Simulation summary

[transition-state theory on r2SCAN+rVV10 (no better than guessing on published processes)] clean W(110) vs. amorphous SiO₂ with 4.1 OH/nm², initial uptake of tetrakis(ethylmethylamido)hafnium after the inhibitor acetic acid (100 Pa; a full layer wherever it stays), precursor pressure at the surface 10 Pa (remark: this method missed its lab check on sticking probabilities; first steps on ideal surfaces, not a film's selectivity; one patch of a glass that a learned potential made; the slab has a lower form; this approach missed its lab check on selectivity; uptake on SiO2 is rough; uptake on W(110) is rough): lg of the substrate-to-substrate uptake rate ratio, W(110) divided by SiO₂, T = 150 °C = -38.6, lg of the substrate-to-substrate uptake rate ratio, W(110) divided by SiO₂, T = 250 °C = -31.1
[transition-state theory on HSE06-D3(BJ)//r2SCAN+rVV10] OH-terminated amorphous SiO₂ (4.1 OH nm⁻²), tetrakis(dimethylamido)titanium adsorbed on a full inhibitor layer of acetic acid (bound by AcOH + OH* → C2H3O2* + H2O; 3.4 per nm²), surface cell area 1.45 nm² (remark: not checked against measurements; one patch of a glass that a learned potential made; the slab has a lower form; with estimated vibrations): Arrhenius activation energy E_a,des for desorption of the intact molecule, T = 250 °C = 0.64 eV, decadic logarithm of the molecular desorption rate constant in s⁻¹ at 150 °C = 11.2, decadic logarithm of the molecular desorption rate constant in s⁻¹ at 250 °C = 12.7
[ωB97M-V/SMD//B3LYP-D4 with no outer waters] aqueous [MoO2(C4H4O6)(OH)(H2O)]⁻, distorted octahedral, singlet, ligand bound by 1 alcohol O and 1 carboxyl O, protonated at alcohol O and carboxyl O; ligand, in any protonation state: L-tartrate: IAO charge on Mo = 1.86 e, intrinsic atomic orbital charge on the L-tartrate ligand = -1.18 e, sum of IAO atomic charges over the OH ligand = -0.43 e, intrinsic atomic orbital (IAO) charge of the aqua ligand = 0.05 e, average IAO charge per oxo ligand = -0.65 e, most positive IAO partial charge among the hydrogen atoms = 0.427 e
[r2SCAN + T-matrix and Boltzmann transport] ZnO, Mo_Zn center, [defect] = 1×10²⁰ cm⁻³, q = +4, ignoring scattering from mobile carriers (remark: this method missed its lab check on dopants that give free carriers; the change in the bonds probably reaches beyond the atoms calculated; rough, as a distortion around the defect is nearly unstable): average phonon-defect scattering rate at 1.5 THz due to the mass difference only = 0.26 ns⁻¹, average phonon-defect scattering rate at 2 THz due to the mass difference only = 1.2 ns⁻¹, average phonon-defect scattering rate at 3 THz due to the mass difference only = 11 ns⁻¹, average phonon-defect scattering rate at 4 THz due to the mass difference only = 9.2 ns⁻¹